Calculated properties

Hf3TiSe8 (space group P2/m) was studied in HSE06+D3, where its average volume per atom equals 24.7 A^3/atom.
Cu2LuO4 (space group I41/a) was studied in r2SCAN, where its average volume per atom equals 10.6 A^3/atom.